Simulation summary

- free pair of neutral technetium and lead atoms, lowest electronic state found, relative to the separated-atom limit: scalar-relativistic LDA (remark: not checked against measurements; lacks spin-orbit coupling, which matters here) interaction energy ΔE$_{int}$ at 1.1 Å 187.4 eV, interaction energy ΔE$_{int}$ at 1.2 Å 122.6 eV, interaction energy ΔE$_{int}$ at 1.3 Å 80.39 eV, interaction energy ΔE$_{int}$ at 1.4 Å 52.52 eV, interaction energy ΔE$_{int}$ at 1.5 Å 34.08 eV, interaction energy ΔE$_{int}$ at 1.6 Å 21.68 eV
- free pair of neutral calcium and tellurium atoms, lowest electronic state found, relative to the separated-atom limit: scalar-relativistic ωB97M-V (remark: not checked against measurements) interaction energy ΔE$_{int}$ at 0.25 Å 10674.3 eV, interaction energy ΔE$_{int}$ at 0.3 Å 6973.0 eV, interaction energy ΔE$_{int}$ at 0.35 Å 4704.0 eV, interaction energy ΔE$_{int}$ at 0.4 Å 3306.1 eV, interaction energy ΔE$_{int}$ at 0.45 Å 2406.7 eV, interaction energy ΔE$_{int}$ at 0.5 Å 1805.2 eV
- free pair of neutral sodium and rhenium atoms, lowest electronic state found, relative to the separated-atom limit: scalar-relativistic Hartree-Fock (remark: not checked against measurements; lacks spin-orbit coupling, which matters here) interaction energy ΔE$_{int}$ at 2.6 Å 0.710 eV
- free pair of neutral rubidium and xenon atoms, lowest electronic state found, relative to the separated-atom limit: scalar-relativistic MP2 (remark: not checked against measurements) interaction energy ΔE$_{int}$ at 0.9 Å 398.8 eV, interaction energy ΔE$_{int}$ at 1 Å 269.6 eV, interaction energy ΔE$_{int}$ at 1.1 Å 188.5 eV, interaction energy ΔE$_{int}$ at 1.2 Å 134.1 eV, interaction energy ΔE$_{int}$ at 1.3 Å 96.77 eV, interaction energy ΔE$_{int}$ at 1.4 Å 70.80 eV
- an isolated pair of neutral P and Pt atoms, lowest electronic state found, relative to the separate atoms: scalar-relativistic Hartree-Fock (remark: not checked against measurements; lacks spin-orbit coupling, which matters here) interaction energy ΔE$_{int}$ at 1.6 Å 5.474 eV, interaction energy ΔE$_{int}$ at 1.8 Å 0.934 eV, interaction energy ΔE$_{int}$ at 2 Å -0.413 eV
- free pair of neutral technetium and indium atoms, lowest electronic state found, relative to the separated-atom limit: scalar-relativistic ωB97M-V (remark: not checked against measurements) interaction energy ΔE$_{int}$ at 2.4 Å -0.840 eV
- free pair of neutral yttrium and mercury atoms, lowest electronic state found, relative to the separated-atom limit: scalar-relativistic Hartree-Fock (remark: not checked against measurements) interaction energy ΔE$_{int}$ at 1.4 Å 52.48 eV, interaction energy ΔE$_{int}$ at 1.5 Å 36.51 eV, interaction energy ΔE$_{int}$ at 1.6 Å 25.78 eV, interaction energy ΔE$_{int}$ at 1.8 Å 13.30 eV, interaction energy ΔE$_{int}$ at 2 Å 7.040 eV, interaction energy ΔE$_{int}$ at 2.2 Å 3.785 eV
- free pair of neutral carbon and rhenium atoms, lowest electronic state found, relative to the separated-atom limit: scalar-relativistic MP2 (remark: not checked against measurements; lacks spin-orbit coupling, which matters here) interaction energy ΔE$_{int}$ at 1.4 Å -2.986 eV, interaction energy ΔE$_{int}$ at 1.5 Å -4.946 eV
- free pair of neutral sodium and scandium atoms, lowest electronic state found, relative to the separated-atom limit: scalar-relativistic MP2 (remark: not checked against measurements) interaction energy ΔE$_{int}$ at 0.4 Å 1057.5 eV, interaction energy ΔE$_{int}$ at 0.45 Å 765.4 eV, interaction energy ΔE$_{int}$ at 0.5 Å 557.4 eV, interaction energy ΔE$_{int}$ at 0.6 Å 313.7 eV, interaction energy ΔE$_{int}$ at 0.7 Å 191.5 eV, interaction energy ΔE$_{int}$ at 0.8 Å 126.1 eV
- an isolated pair of neutral H and Xe atoms, lowest electronic state found, relative to the separate atoms: scalar-relativistic PBE0 (remark: not checked against measurements) interaction energy ΔE$_{int}$ at 0.05 Å 10035.5 eV, interaction energy ΔE$_{int}$ at 0.07 Å 6262.9 eV, interaction energy ΔE$_{int}$ at 0.1 Å 3635.2 eV, interaction energy ΔE$_{int}$ at 0.125 Å 2519.9 eV, interaction energy ΔE$_{int}$ at 0.15 Å 1847.1 eV, interaction energy ΔE$_{int}$ at 0.2 Å 1109.6 eV
- an isolated pair of neutral Y and Re atoms, lowest electronic state found, relative to the separate atoms: scalar-relativistic Hartree-Fock (remark: not checked against measurements) interaction energy ΔE$_{int}$ at 0.35 Å 9878.9 eV, interaction energy ΔE$_{int}$ at 0.4 Å 6792.3 eV, interaction energy ΔE$_{int}$ at 0.45 Å 4777.1 eV, interaction energy ΔE$_{int}$ at 0.5 Å 3378.8 eV, interaction energy ΔE$_{int}$ at 0.6 Å 1781.4 eV, interaction energy ΔE$_{int}$ at 0.7 Å 1020.5 eV
- free pair of neutral titanium and gallium atoms, lowest electronic state found, relative to the separated-atom limit: scalar-relativistic LDA (remark: not checked against measurements) interaction energy ΔE$_{int}$ at 0.25 Å 7455.3 eV, interaction energy ΔE$_{int}$ at 0.3 Å 4819.2 eV, interaction energy ΔE$_{int}$ at 0.35 Å 3294.2 eV, interaction energy ΔE$_{int}$ at 0.4 Å 2352.7 eV, interaction energy ΔE$_{int}$ at 0.45 Å 1665.0 eV, interaction energy ΔE$_{int}$ at 0.5 Å 1175.4 eV
- isolated Mo⁰–Mo⁰ atom pair, lowest electronic state found, relative to the separated-atom limit: scalar-relativistic PBE0 (remark: not checked against measurements) interaction energy ΔE$_{int}$ at 0.7 Å 859.9 eV, interaction energy ΔE$_{int}$ at 0.8 Å 514.4 eV, interaction energy ΔE$_{int}$ at 0.9 Å 302.2 eV, interaction energy ΔE$_{int}$ at 1 Å 177.2 eV, interaction energy ΔE$_{int}$ at 1.1 Å 103.8 eV, interaction energy ΔE$_{int}$ at 1.2 Å 59.98 eV
- free pair of neutral lithium and zirconium atoms, lowest electronic state found, relative to the separated-atom limit: scalar-relativistic ωB97M-V (remark: not checked against measurements) interaction energy ΔE$_{int}$ at 1.4 Å 5.633 eV, interaction energy ΔE$_{int}$ at 1.5 Å 3.887 eV, interaction energy ΔE$_{int}$ at 1.6 Å 2.767 eV, interaction energy ΔE$_{int}$ at 1.8 Å 1.455 eV, interaction energy ΔE$_{int}$ at 2 Å 0.376 eV, interaction energy ΔE$_{int}$ at 2.2 Å -0.238 eV
- free pair of neutral manganese and cadmium atoms, lowest electronic state found, relative to the separated-atom limit: scalar-relativistic r2SCAN (remark: not checked against measurements) interaction energy ΔE$_{int}$ at 0.3 Å 7750.9 eV, interaction energy ΔE$_{int}$ at 0.35 Å 5214.1 eV, interaction energy ΔE$_{int}$ at 0.4 Å 3635.3 eV, interaction energy ΔE$_{int}$ at 0.45 Å 2618.1 eV, interaction energy ΔE$_{int}$ at 0.5 Å 1934.5 eV, interaction energy ΔE$_{int}$ at 0.6 Å 1042.2 eV
- free pair of neutral silicon and palladium atoms, lowest electronic state found, relative to the separated-atom limit: scalar-relativistic LDA (remark: not checked against measurements) interaction energy ΔE$_{int}$ at 1.8 Å -3.398 eV, interaction energy ΔE$_{int}$ at 2 Å -4.448 eV
- free pair of neutral lithium and iodine atoms, lowest electronic state found, relative to the separated-atom limit: scalar-relativistic MP2 (remark: not checked against measurements) interaction energy ΔE$_{int}$ at 1.5 Å 4.023 eV, interaction energy ΔE$_{int}$ at 1.6 Å 1.491 eV, interaction energy ΔE$_{int}$ at 1.8 Å -1.624 eV, interaction energy ΔE$_{int}$ at 2 Å -3.112 eV
- free pair of neutral lithium and palladium atoms, lowest electronic state found, relative to the separated-atom limit: scalar-relativistic CCSD(T) (remark: not checked against measurements) interaction energy ΔE$_{int}$ at 0.35 Å 818.1 eV, interaction energy ΔE$_{int}$ at 0.4 Å 572.3 eV, interaction energy ΔE$_{int}$ at 0.45 Å 409.4 eV, interaction energy ΔE$_{int}$ at 0.5 Å 299.6 eV, interaction energy ΔE$_{int}$ at 0.6 Å 170.2 eV, interaction energy ΔE$_{int}$ at 0.7 Å 102.0 eV
- an isolated pair of neutral F and Rb atoms, lowest electronic state found, relative to the separate atoms: scalar-relativistic Hartree-Fock (remark: not checked against measurements) interaction energy ΔE$_{int}$ at 1.6 Å 2.308 eV, interaction energy ΔE$_{int}$ at 1.8 Å -1.036 eV
- an isolated pair of neutral He and Ge atoms, lowest electronic state found, relative to the separate atoms: scalar-relativistic Hartree-Fock (remark: not checked against measurements) interaction energy ΔE$_{int}$ at 0.3 Å 536.9 eV, interaction energy ΔE$_{int}$ at 0.35 Å 369.4 eV, interaction energy ΔE$_{int}$ at 0.4 Å 266.1 eV, interaction energy ΔE$_{int}$ at 0.45 Å 198.7 eV, interaction energy ΔE$_{int}$ at 0.5 Å 151.9 eV, interaction energy ΔE$_{int}$ at 0.6 Å 91.55 eV
- an isolated pair of neutral In and Bi atoms, lowest electronic state found, relative to the separate atoms: scalar-relativistic MP2 (remark: not checked against measurements; lacks spin-orbit coupling, which matters here) interaction energy ΔE$_{int}$ at 2 Å 3.368 eV, interaction energy ΔE$_{int}$ at 2.2 Å 0.540 eV, interaction energy ΔE$_{int}$ at 2.4 Å -0.561 eV, interaction energy ΔE$_{int}$ at 2.6 Å -1.083 eV
- an isolated pair of neutral In and Xe atoms, lowest electronic state found, relative to the separate atoms: scalar-relativistic r2SCAN (remark: not checked against measurements) interaction energy ΔE$_{int}$ at 0.35 Å 9599.5 eV, interaction energy ΔE$_{int}$ at 0.4 Å 6714.8 eV, interaction energy ΔE$_{int}$ at 0.45 Å 4865.7 eV, interaction energy ΔE$_{int}$ at 0.5 Å 3602.8 eV, interaction energy ΔE$_{int}$ at 0.6 Å 2034.8 eV, interaction energy ΔE$_{int}$ at 0.7 Å 1198.0 eV
- free pair of neutral copper and gallium atoms, lowest electronic state found, relative to the separated-atom limit: scalar-relativistic MP2 (remark: not checked against measurements; less sure, as one determinant describes the pair poorly) interaction energy ΔE$_{int}$ at 0.7 Å 453.8 eV, interaction energy ΔE$_{int}$ at 0.9 Å 164.0 eV, interaction energy ΔE$_{int}$ at 1 Å 97.73 eV
- free pair of neutral titanium and vanadium atoms, lowest electronic state found, relative to the separated-atom limit: scalar-relativistic LDA (remark: not checked against measurements) interaction energy ΔE$_{int}$ at 0.5 Å 959.8 eV, interaction energy ΔE$_{int}$ at 0.6 Å 524.0 eV, interaction energy ΔE$_{int}$ at 0.7 Å 278.8 eV, interaction energy ΔE$_{int}$ at 0.8 Å 156.7 eV, interaction energy ΔE$_{int}$ at 0.9 Å 92.54 eV, interaction energy ΔE$_{int}$ at 1 Å 53.03 eV